First-principles data

Zn$_{2}$Ge$_{2}$P$_{3}$Bi (space group No. 5) by r²SCAN => mean distance d$_{avg}$ of the 4 nearest atoms from the Bi site 2.662 angstrom